When As1 Ba1 Cd1 P1 Sr1 (space group #36) is calculated with r²SCAN+rVV10, the elastic tensor component C11 is 100 GPa, the elastic tensor component C12 is 33.1 GPa, the elastic tensor component C13 is 26.6 GPa, the elastic tensor component C22 is 79.9 GPa, the elastic tensor component C23 is 30.9 GPa and the elastic tensor component C33 is 58.0 GPa. We ran r²SCAN+U on quadruple perovskite ErCu3Fe4O12 and found that its elastic tensor component C11 is 345 GPa, its elastic tensor component C12 is 147 GPa and its elastic tensor component C44 is 104 GPa. When Ag1 F1 O1 (space group #2) is calculated with DFT (r2SCAN), the elastic tensor component C11 is 56.3 GPa, the elastic tensor component C12 is 57.7 GPa, the elastic tensor component C13 is 21.9 GPa, the elastic tensor component C22 is 77.9 GPa, the elastic tensor component C23 is 28.4 GPa and the elastic tensor component C33 is 47.2 GPa. When Bi1 Ni1 O4 (space group #109) is calculated with r²SCAN+U, the elastic tensor component C11 is 274 GPa, the elastic tensor component C12 is 6.2 GPa, the elastic tensor component C13 is 119 GPa, the elastic tensor component C33 is 351 GPa, the elastic tensor component C44 is 72.4 GPa and the elastic tensor component C66 is 12.2 GPa. We ran DFT (r2SCAN) on Ba2Cu4BiSb3 (space group P-4m2) and found that its elastic tensor component C11 is 89.9 GPa, its elastic tensor component C12 is 50.4 GPa, its elastic tensor component C13 is 45.0 GPa, its elastic tensor component C33 is 94.6 GPa, its elastic tensor component C44 is 33.8 GPa and its elastic tensor component C66 is 33.4 GPa. We ran DFT (r2SCAN) on La3 N6 Nb2 (space group #139) and found that its elastic tensor component C11 is 273 GPa, its elastic tensor component C12 is 140 GPa, its elastic tensor component C13 is 98.7 GPa, its elastic tensor component C33 is 268 GPa, its elastic tensor component C44 is 71.1 GPa and its elastic tensor component C66 is 127 GPa. We ran DFT (r2SCAN) on chalcopyrite BeGeN2 and found that its elastic tensor component C11 is 337 GPa, its elastic tensor component C12 is 141 GPa, its elastic tensor component C13 is 141 GPa, its elastic tensor component C33 is 361 GPa, its elastic tensor component C44 is 207 GPa and its elastic tensor component C66 is 204 GPa. When Sr2NiGe3 (space group Pmm2) is calculated with DFT (r2SCAN), the elastic tensor component C44 is 30.2 GPa, the elastic tensor component C55 is 46.4 GPa and the elastic tensor component C66 is 35.0 GPa. When Cu2FeF9 (space group P-3m1) is calculated with r²SCAN+U, the elastic tensor component C11 is 188 GPa, the elastic tensor component C12 is 64.3 GPa, the elastic tensor component C13 is 95.1 GPa, the elastic tensor component C33 is 157 GPa, the elastic tensor component C44 is 92.5 GPa and the elastic tensor component C14 is -43.5 GPa. We ran r²SCAN+rVV10 on As2O3 (space group C2) and found that its elastic tensor component C44 is 4.9 GPa, its elastic tensor component C55 is 2.5 GPa, its elastic tensor component C66 is 16.6 GPa, its elastic tensor component C15 is -0.8 GPa, its elastic tensor component C25 is -1.1 GPa and its elastic tensor component C35 is 1.6 GPa. We ran r²SCAN+U on hexavanadium tridecaoxide (V6O13) (space group #12) and found that its elastic tensor component C46 is -0.3 GPa. We ran DFT (r2SCAN) on Co2 Ni1 (space group #12) and found that its elastic tensor component C44 is 70.5 GPa, its elastic tensor component C55 is 120 GPa, its elastic tensor component C66 is 78.8 GPa, its elastic tensor component C15 is -29.0 GPa, its elastic tensor component C25 is 16.9 GPa and its elastic tensor component C35 is 0.4 GPa. When C14H10ClN3S (space group #2) is calculated with r²SCAN+rVV10, the elastic tensor component C45 is -0.4 GPa, the elastic tensor component C46 is -0.9 GPa and the elastic tensor component C56 is 2.0 GPa. We ran DFT (r2SCAN) on TaV2P (space group Cmcm) and found that its elastic tensor component C44 is 122 GPa, its elastic tensor component C55 is 133 GPa and its elastic tensor component C66 is 134 GPa. We ran DFT (r2SCAN) on In9 Ni13 (space group #12) and found that its elastic tensor component C44 is 60.0 GPa, its elastic tensor component C55 is 37.7 GPa, its elastic tensor component C66 is 43.8 GPa, its elastic tensor component C15 is 3.9 GPa, its elastic tensor component C25 is 6.5 GPa and its elastic tensor component C35 is -5.7 GPa. We ran r²SCAN+U on F6 Fe1 Sr2 (space group #14) and found that its elastic tensor component C46 is 1.5 GPa. We ran DFT (r2SCAN) on Ag1 Al3 Ge2 Mg3 (space group #189) and found that its elastic tensor component C11 is 134 GPa, its elastic tensor component C12 is 52.3 GPa, its elastic tensor component C13 is 38.4 GPa, its elastic tensor component C33 is 146 GPa and its elastic tensor component C44 is 32.0 GPa. We ran DFT (r2SCAN) on Li3AlAs2 (space group Ibam) and found that its elastic tensor component C11 is 54.4 GPa, its elastic tensor component C12 is 17.2 GPa, its elastic tensor component C13 is 30.7 GPa, its elastic tensor component C22 is 83.4 GPa, its elastic tensor component C23 is 15.8 GPa and its elastic tensor component C33 is 58.5 GPa. We ran DFT (r2SCAN) on Mg2 Sc3 Zr3 (space group #71) and found that its elastic tensor component C44 is 56.8 GPa, its elastic tensor component C55 is 52.1 GPa and its elastic tensor component C66 is 43.7 GPa. We ran DFT (r2SCAN) on Al10 La1 Ru2 (space group #63) and found that its elastic tensor component C44 is 76.2 GPa, its elastic tensor component C55 is 80.6 GPa and its elastic tensor component C66 is 62.6 GPa. We ran r²SCAN+rVV10 on ordered Sr0.5Ca1.5Pd (space group #12) and found that its elastic tensor component C44 is 20.4 GPa, its elastic tensor component C55 is 15.7 GPa, its elastic tensor component C66 is 13.6 GPa, its elastic tensor component C15 is -0.5 GPa, its elastic tensor component C25 is -2.8 GPa and its elastic tensor component C35 is -4.4 GPa. We ran DFT (r2SCAN) on Ca3Rh2Cu (space group P4/mmm) and found that its elastic tensor component C11 is 96.5 GPa, its elastic tensor component C12 is 37.5 GPa, its elastic tensor component C13 is 49.3 GPa, its elastic tensor component C33 is 82.9 GPa, its elastic tensor component C44 is 33.4 GPa and its elastic tensor component C66 is 27.3 GPa. When Hf13S24 (space group P-1) is calculated with DFT (r2SCAN), the elastic tensor component C44 is 41.9 GPa, the elastic tensor component C55 is 39.5 GPa, the elastic tensor component C66 is 40.4 GPa, the elastic tensor component C14 is -5.8 GPa, the elastic tensor component C15 is 16.4 GPa and the elastic tensor component C16 is -22.8 GPa. When Ca8PN4 (space group F-43m) is calculated with DFT (r2SCAN), the elastic tensor component C11 is 58.6 GPa, the elastic tensor component C12 is 49.2 GPa and the elastic tensor component C44 is 21.5 GPa.